Calculated properties

Calculations on a substitutional C impurity at the N site in strontium imide (space group Pnma, orthorhombic) with hybrid DFT (HSE06) yield a transition level ε(3+/2+) measured from the VBM of 0.92 eV, a transition level ε(3+/2+) measured down from the CBM of 2.25 eV, a transition level ε(0/-) measured from the VBM of 1.67 eV and a transition level ε(0/-) measured down from the CBM of 1.50 eV.
With hybrid DFT (HSE06), we obtain for La on Ba's site in Ba2SrWO6 (space group C2/m) (remark: further charges may be stable) a transition level ε(+/0) measured from the VBM of 3.98 eV and a transition level ε(+/0) measured down from the CBM of 0.32 eV.
With hybrid DFT (HSE06), we obtain for the O vacancy in Hf3O12SnSr4 (space group P-1, triclinic) (Wyckoff position 2i (0.43, 0.51, 0.75)) (remark: further charges may be stable) a transition level ε(2+/0) measured from the VBM of 2.99 eV and a transition level ε(2+/0) measured down from the CBM of 2.94 eV.
With hybrid DFT (HSE06), we obtain for a substitutional S impurity at the O site in orthorhombic-I hafnium oxide (space group Pbca, orthorhombic) (8c (0.13, 0.71, 0.37)) (remark: further charges may be stable) a transition level ε(4+/2+) measured from the VBM of 1.40 eV, a transition level ε(4+/2+) measured down from the CBM of 4.57 eV, a transition level ε(2+/0) measured from the VBM of 2.00 eV and a transition level ε(2+/0) measured down from the CBM of 3.97 eV.